Calculations on a Zn atom (neighbours O at 2.02, 2.06, 2.07 and 2.12 Å; H at 1.72 Å; nearest metal Zn at 2.82 Å; 1.72 Å from the defect) at an O vacancy holding one H (charge +1; as H on metal; the missing O was bonded to 2 Ga and 1 Zn; nearest metals Ga at 1.8 Å, Ga at 2.0 Å, Zn at 2.7 Å, Zn at 2.9 Å and Zn at 3.2 Å) in InGaZnO4 (amorphous, quench rate = 3 K/ps) with LAK ΔSCF on r2SCAN geometries (remark: not checked against measurements; a learned potential made the glass; without the cell's charged background, about 0.2 eV higher per unit of positive charge) yield a Zn 2p BE shift vs. mean Zn BE of the defect-free film of -0.12 eV.